NiAs-type nickel monotelluride (11-20) (No. 194), thickness t = 6.0 Å
functional: LDA
DOS within ~0.2 eV of EF: 0.750 states/eV per atom

tetragonal tungsten silicide (110), thickness t = 6.9 Å
functional: PBEsol
DOS within ~0.2 eV of EF: 0.714 states/eV per atom

ordered NiGe0.5Si0.5 (010) (No. 26), thickness t = 5.6 Å
functional: r2SCAN
DOS within ~0.2 eV of EF: 0.612 states/eV per atom

CdSe (Fm-3m), (001) surface, 17.2 Å film
functional: PBEsol+D3(BJ)
remark: doubtful
DOS within ~0.2 eV of EF: 0.216 states/eV per atom